First-principles data

crystal & space group & case & method & remark & result \\
\hline
HfRhSi & No. 189 & - & r²SCAN & - & DOS within ~0.4 eV of E$_{F}$ 0.490 states/eV per atom \\
C15 SrPt$_{2}$ & - & $\mathrm{Ba_{Sr}}$ center, site fraction 1/8 & revTPSS & - & DOS within ~0.4 eV of E$_{F}$ 0.553 states/eV per atom \\
CsCl-type PdIn & - & $\mathrm{Fe_{In}}$ center, site fraction 1/16 & r²SCAN & - & DOS within ~0.4 eV of E$_{F}$ 0.373 states/eV per atom; DOS spin polarization near E$_{F}$ -15.86 %; net spin magnetic moment per cell 3.403 Bohr magnetons; largest on-site spin moment 3.372 Bohr magnetons \\
Pd & Fm-3m & - & r²SCAN & doubtful: the average over energy may be far from the value at the Fermi level itself, and can even change the other way & DOS within ~0.4 eV of E$_{F}$ 1.511 states/eV per atom \\